First-principles data

c-BAs was studied in r²SCAN+D3(BJ) (remark: doubtful: it includes the strain energy of another functional's geometry), where its formation energy equals -0.12 eV per atom.
Within r²SCAN, Fe2Co3Cu3 (P4mm) (remark: doubtful: it includes the strain energy of another functional's geometry) is found to have a formation energy of 0.08 eV per atom.
GeSc₂Se₂Te₂ (Imm2, #44) was studied in r²SCAN (remark: doubtful: it includes the strain energy of another functional's geometry), where its formation energy equals -1.09 eV per atom.
Within GGA-PBE, NaLiHfWO₆ (R3, #146) is found to have a formation energy of -2.57 eV per atom.
Within r²SCAN, NiCuSi (F4̄3m, #216) (remark: doubtful: it includes the strain energy of another functional's geometry) is found to have a formation energy of -0.08 eV per atom.
Ni₂CuZn₃ (P4/mmm, #123) was studied in MACE-MPA-0 (machine-learned potential), where its formation energy equals -0.19 eV per atom.
Ti₂NbC₃ (Immm, #71) was studied in GGA-PBEsol, where its formation energy equals -0.86 eV per atom.
TaAs₂ (C2/m, #12) was studied in PET-OMAD-S (machine-learned potential), where its formation energy equals -0.52 eV per atom.
Sc₂HfZrCo₄In₂ (Amm2, #38) was studied in MACE-MPA-0 (machine-learned potential), where its formation energy equals -0.34 eV per atom.
Within r²SCAN, In₂AlGaO₆ (Pm, #6) is found to have a formation energy of -2.25 eV per atom.
Within LDA, Cd₆SeS₅ (P31m, #157) (remark: doubtful: it includes the strain energy of another functional's geometry) is found to have a formation energy of -0.65 eV per atom.
Within TPSS, YRe₂SiC (Cmcm, #63) (remark: doubtful: it includes the strain energy of another functional's geometry) is found to have a formation energy of -0.48 eV per atom.
Cs₂Ni₃Se₄ (Fmmm, #69) was studied in GGA-PBE, where its formation energy equals -0.66 eV per atom.
A sheet of ZrSnTe4 (P2/m) (1 layer) was studied in PBE+D3(BJ), where its formation energy equals -0.33 eV per atom.
spinel ZnIn₂O₄ was studied in GGA-PBE, where its formation energy equals -1.50 eV per atom.
Within GGA-PBE, TiW2NbO8 (Pmmm) is found to have a formation energy of -2.27 eV per atom.